Calculated properties

Task: estimate the MACE-MPA-0 (machine-learned potential) result for the (100) facet of CsCNSe (No. 62) (4.0 Å film).
Answer: E_surf 0.14 J/m²

Q: What does r²SCAN+SOC give for the (101̄0) facet of ThNF (No. 166) (4.6 Å film)?
A: The E_surf is 1.60 J/m².

Task: estimate the GGA-PBEsol result for the (112̄0) facet of BiRu₂O₆ (No. 162) (7.8 Å film).
Answer: E_surf 1.22 J/m²

Q: What does AM05 give for the (100) surface of SrMg2InSn (I4mm) (7.0 Å film) (remark: doubtful: it includes the strain energy of another functional's geometry)?
A: The E_surf is 0.89 J/m².

Task: estimate the DFT-LDA result for the (110) facet of Al₃Ag₇ (No. 25) (7.1 Å film) (remark: doubtful: it includes the strain energy of another functional's geometry).
Answer: E_surf 1.15 J/m²

Q: What does SCAN+rVV10 give for the (100) facet of IrTiSr (No. 129) (6.4 Å film) (remark: doubtful: it includes the strain energy of another functional's geometry)?
A: The E_surf is 1.42 J/m².

Q: What does HSE give for the (100) surface of Ca4BiTe2I (I4/mmm) (6.3 Å film)?
A: The E_surf is 0.28 J/m².

Task: estimate the GGA-PBEsol result for the (112̄0) facet of NiSiP₂ (No. 156) (6.9 Å film).
Answer: E_surf 1.07 J/m²